formula; space group; system; method; E_vac − EF [eV]
Hf5TiC6; P4/mmm; (110) surface; r2SCAN meta-GGA; 4.18
(10-12)-oriented Ti3WC4 surface; #194; -; r2SCAN meta-GGA; 3.95
(110)-oriented Pd2Cu3Hg2 surface; #107; -; r2SCAN meta-GGA; 4.61
YZrRe2Os2; C2/m; (001) surface; r2SCAN meta-GGA; 2.57
ScZrN2; P4/nmm; (001) surface; r2SCAN meta-GGA; 1.76
(111)-oriented fcc actinium surface; -; -; r2SCAN meta-GGA; 2.99
(10-10)-oriented Cs2Ba surface; #194; -; r²SCAN+rVV10; 2.12
(11-20)-oriented Mg2CuZn3 surface; #166; -; r2SCAN meta-GGA; 4.34